Calculated properties

r²SCAN ΔSCF on r²SCAN+rVV10 geometries gives a Si atom (in C2H7Si; bonded to H and 2 C, and to N of the surface) of reacted SiHMe3 (split into C2H7Si (on N) and CH3 (on Ga)) on bare GaN(10-10) (coverage 1.01 per nm²) (remark: not checked against measurements; other products may be lower) a core-level Si 2p3/2 binding-energy shift (relative to Si bonded to H and 3 C in gaseous SiHMe3) of 0.09 eV, an initial-state part of the Si 2p3/2 shift (relative to Si bonded to H and 3 C in gaseous SiHMe3) of 1.84 eV and a final-state (screening) part of the Si 2p3/2 shift (relative to Si bonded to H and 3 C in gaseous SiHMe3) of -1.75 eV.
HSE06 ΔSCF on r²SCAN+rVV10 geometries predicts that a Si atom (in SiH3; bonded to 3 H, and to 3 Cu of the surface) of reacted Si2H6 (split into SiH3 (on Cu and O) and SiH3 (on Cu)) on clean Cu2O(111) surface (θ = 0.81 nm⁻²) (remark: not checked against measurements; another termination may be more stable; the surface is metastable, as it has a lower form; includes a rearrangement of the slab; other products may be lower) has a ΔBE(Si 2p3/2) vs. Si bonded to 3 H and Si in Si2H6(g) of -1.03 eV.
RPBE ΔSCF on r²SCAN+rVV10 geometries gives a Si atom (in a molecule with no bond to the surface; bonded to 3 H and N) of intact adsorbed SiH3(NiPr2) on bare Rh(111) (coverage 1.01 per nm²) (remark: not checked against measurements; at best metastable, as a reacted form is lower; the hole is probably overscreened in this small cell; a charge-transfer final state, so the main line may lie higher) a vacuum-referenced Si 2p3/2 BE shift (adsorbate-free substrate's work function added) from the gas-phase SiH3(NiPr2) value for Si with bonds to 3 H and N of -0.33 eV.
PBEsol ΔSCF on r²SCAN+rVV10 geometries gives a Si atom (bonded to 3 Cl and Si; one of 2 alike) of intact adsorbed Si2Cl6 on clean AlN(10-10) surface (θ = 1.08 nm⁻²) (remark: not checked against measurements; at best metastable, as a reacted form is lower; less sure, as electrons probably drifted into a level that the hole pulls down) a ΔBE(Si 2p3/2) vs. Si bonded to 3 Cl and Si in Si2Cl6(g) of -0.54 eV.
RPBE ΔSCF on r²SCAN+rVV10 geometries gives a Si atom (bonded to N and 3 C) of intact adsorbed SiMe3(NMe2) on bare Cu(100) surface (θ = 0.99 nm⁻²) (remark: not checked against measurements; the hole is probably overscreened in this small cell) a core-level Si 2p3/2 binding-energy shift (relative to Si bonded to N and 3 C in gaseous SiMe3(NMe2), after adding the adsorbate-free surface's work function) of -0.19 eV.
HSE06 ΔSCF on r²SCAN+rVV10 geometries predicts that a Si atom (in Cl3Si; bonded to 3 Cl, and to Ge of the surface) of reacted SiCl4 (split into Cl3Si (on Ge) and Cl (on Si)) on Si0.5Ge0.5(100)-p(2×2) (clean, asymmetric-dimer model) (θ = 0.82 nm⁻²) (remark: not checked against measurements; one random arrangement of the alloy; other products may be lower) has a shift in Si 2p3/2 core ionisation energy relative to silicon attached to 4 Cl in SiCl4 gas of -2.93 eV.
PBEsol ΔSCF on r²SCAN+rVV10 geometries gives a Si atom (in ClSi; bonded to Cl, and to 2 N of the surface) of reacted SiCl2 (split into ClSi (on N and Ta) and Cl (on Ta)) on structurally distorted (100)-oriented cubic TaN with a bare surface (θ = 0.65 nm⁻²) (remark: not checked against measurements; the thin slab distorts; the surface is metastable, as it has a lower form; includes a rearrangement of the slab; the slab is probably too thin, so it may be 0.4 eV off; other products may be lower) a shift in Si 2p3/2 core ionisation energy (binding energy plus adsorbate-free surface work function) relative to silicon attached to 2 Cl in SiCl2 gas of -5.20 eV.
PBEsol ΔSCF on r²SCAN+rVV10 geometries gives a Si atom (in C3H9Si; bonded to 3 C, and to O of the surface) of the adsorbed product of the step O-H* + SiMe3(NMe2) → O-SiMe3* + HNMe2 on hydroxylated monoclinic ZrO2(001), with 7.5 bridging OH per nm² (coverage 0.93 per nm²) (remark: not checked against measurements; the product may have lower forms) a Si 2p3/2 core-level shift relative to Si bonded to N and 3 C in gas-phase SiMe3(NMe2) of -0.43 eV.
PBEsol ΔSCF on r²SCAN+rVV10 geometries gives a Si atom (bonded to 3 H and Si, and to O of the surface) of intact adsorbed Si2H6 on bare m-HfO2(-111) surface (θ = 0.76 nm⁻²) (remark: not checked against measurements; at best metastable, as a reacted form is lower) a ΔBE(Si 2p3/2) vs. Si bonded to 3 H and Si in Si2H6(g) of -0.85 eV.
r²SCAN ΔSCF on r²SCAN+rVV10 geometries predicts that a Si atom (in Cl3Si; bonded to 3 Cl, and to O of the surface) of the adsorbed product of the step O-H* + SiCl4 → O-SiCl3* + HCl on hydroxylated anatase TiO2(001) at a terminal OH coverage of 4.7 nm⁻² (θ = 0.78 nm⁻²) (remark: not checked against measurements; the real surface's full reconstruction is left out; the product may have lower forms) has a shift in Si 2p3/2 core ionisation energy relative to silicon attached to 4 Cl in SiCl4 gas of -1.45 eV, a ΔBE_initial(Si 2p3/2) vs. Si bonded to 4 Cl in SiCl4(g) of -0.42 eV and an electronic relaxation part of the silicon 2p3/2 XPS shift, referenced to Si attached to 4 Cl in SiCl4 vapour of -1.03 eV.
r²SCAN ΔSCF on r²SCAN+rVV10 geometries predicts that a Si atom (in F2Si; bonded to 2 F, and to O and Si of the surface) of reacted SiF2 (turned into F2HOSi (with OH from the slab, on Si)) on Si(100)-(2×1) slab with one OH at the same end of every dimer in a row and one H at the opposite end (θ = 0.85 nm⁻²) (remark: not checked against measurements; the surface is metastable, as it has a lower form; other products may be lower) has a shift in Si 2p3/2 core ionisation energy relative to silicon attached to 2 F in SiF2 gas of -3.45 eV, a ΔBE_initial(Si 2p3/2) vs. Si bonded to 2 F in SiF2(g) of -0.56 eV and an electronic relaxation part of the silicon 2p3/2 XPS shift, referenced to Si attached to 2 F in SiF2 vapour of -2.89 eV.
PBEsol ΔSCF on r²SCAN+rVV10 geometries gives a Si atom (bonded to 4 Br, and to N of the surface) of intact adsorbed SiBr4 on clean TiN(100) surface (θ = 0.86 nm⁻²) (remark: not checked against measurements; partly dissociated, with a bond stretched by over 18%; at best metastable, as a reacted form is lower) a shift in Si 2p3/2 core ionisation energy (binding energy plus adsorbate-free surface work function) relative to silicon attached to 4 Br in SiBr4 gas of -5.64 eV.
r²SCAN ΔSCF on r²SCAN+rVV10 geometries gives a Si atom (bonded to 4 O) of intact adsorbed Si(OEt)4 on amorphous Al2O3 with 7.2 OH per nm² (coverage 0.45 per nm²) (remark: not checked against measurements; one small patch, and a learned potential made the glass; the surface is metastable, as it has a lower form) a core-level Si 2p3/2 binding-energy shift (relative to Si bonded to 4 O in gaseous Si(OEt)4) of 0.80 eV, an initial-state part of the Si 2p3/2 shift (relative to Si bonded to 4 O in gaseous Si(OEt)4) of 1.54 eV and a final-state (screening) part of the Si 2p3/2 shift (relative to Si bonded to 4 O in gaseous Si(OEt)4) of -0.74 eV.
r²SCAN ΔSCF on r²SCAN+rVV10 geometries gives a Si atom (bonded to 3 H and N, and to O of the surface; one of 2 alike) of intact adsorbed trisilylamine on hydroxylated wurtzite ZnO(0001) with a bridging OH density of 5.6 × 10¹⁴ cm⁻² (θ = 0.92 nm⁻²) (remark: not checked against measurements; the slab has an unscreened polarization field; at best metastable, as a reacted form is lower; a bond of the surface opens) a Si 2p3/2 core-electron binding energy shift (ΔCEBE) relative to Si attached to 3 H and N in an isolated SiH3(NSi2H6) molecule of -2.79 eV, a Si 2p3/2 initial-state shift with respect to Si bound to 3 H and N in the gas-phase SiH3(NSi2H6) molecule of -1.13 eV and a final-state (screening) contribution to the Si 2p3/2 core-level shift relative to Si bonded to 3 H and N in gaseous SiH3(NSi2H6) of -1.66 eV.
r²SCAN ΔSCF on r²SCAN+rVV10 geometries gives a Si atom (in C2H6FSi; bonded to F and 2 C, and to 2 Mo of the surface) of reacted SiMe3F (split into C2H6FSi (on Mo) and CH3 (on Mo)) on bare Mo(110) (coverage 0.89 per nm²) (remark: not checked against measurements; other products may be lower) a core-level Si 2p3/2 binding-energy shift (relative to Si bonded to F and 3 C in gaseous SiMe3F, after adding the adsorbate-free surface's work function) of -1.84 eV, an initial-state part of the Si 2p3/2 shift (relative to Si bonded to F and 3 C in gaseous SiMe3F, after adding the adsorbate-free surface's work function) of 1.25 eV and a final-state (screening) part of the Si 2p3/2 shift (relative to Si bonded to F and 3 C in gaseous SiMe3F, after adding the adsorbate-free surface's work function) of -3.09 eV.
PBEsol ΔSCF on r²SCAN+rVV10 geometries predicts that a Si atom (in C8H22N2Si; bonded to H and 2 N, and to 2 Ru of the surface) of reacted SiH2(NHtBu)2 (turned into C8H23N2Si (with H from the slab, on Ru)) on Ru(0001)-(1×1)-H with H in all fcc hollows (θ = 0.63 nm⁻²) (remark: not checked against measurements; other products may be lower) has a core-level Si 2p3/2 binding-energy shift (relative to Si bonded to 2 H and 2 N in gaseous SiH2(NHtBu)2, after adding the adsorbate-free surface's work function) of 0.01 eV.
r²SCAN ΔSCF on r²SCAN+rVV10 geometries gives a Si atom (in SiH2; bonded to 2 H, and to C and Si of the surface) of reacted SiH2 (turned into CH5Si (with CH3 from the slab, on Si)) on α-cristobalite SiO2(101) surface with 2.4 OSi(CH3)3 and 2.4 OH groups per nm² (θ = 0.61 nm⁻²) (remark: not checked against measurements; one of several forms of this termination; other products may be lower) a shift in Si 2p3/2 core ionisation energy relative to silicon attached to 2 H in SiH2 gas of -3.52 eV, a ΔBE_initial(Si 2p3/2) vs. Si bonded to 2 H in SiH2(g) of -1.55 eV and an electronic relaxation part of the silicon 2p3/2 XPS shift, referenced to Si attached to 2 H in SiH2 vapour of -1.97 eV.
PBEsol ΔSCF on r²SCAN+rVV10 geometries predicts that a Si atom (bonded to 2 H, and to 3 W of the surface) of intact adsorbed Si2H6 on bare W(110) surface (θ = 0.88 nm⁻²) (remark: not checked against measurements; partly dissociated, with a bond stretched by over 18%; at best metastable, as a reacted form is lower) has a work-function-corrected Si 2p3/2 BE shift (adsorbate-free surface Φ added) relative to Si bonded to 3 H and Si in gas-phase Si2H6 of -1.71 eV.
HSE06 ΔSCF on r²SCAN+rVV10 geometries gives a Si atom (in C3H9Si; bonded to 3 C, and to O of the surface) of reacted SiMe3Cl (split into C3H9Si (on O) and Cl (on La)) on hydroxylated hexagonal La2O3(0001), with 10.0 OH per nm² (coverage 0.83 per nm²) (remark: not checked against measurements; one of several forms of this termination; the surface is metastable, as it has a lower form; other products may be lower; a little less sure, as it converged slowly) a Si 2p3/2 XPS chemical shift vs. Si bonded to 3 C and one Cl in gas-phase TMCS of -2.65 eV.
HSE06 ΔSCF on r²SCAN+rVV10 geometries predicts that a Si atom (bonded to 2 N and 2 C) of intact adsorbed SiMe2(NMe2)2 on clean GaAs(110) surface (θ = 0.74 nm⁻²) (remark: not checked against measurements) has a Si 2p3/2 core-electron binding energy shift (ΔCEBE) relative to Si attached to 2 N and 2 C in gaseous (Me2N)2SiMe2 of 0.50 eV.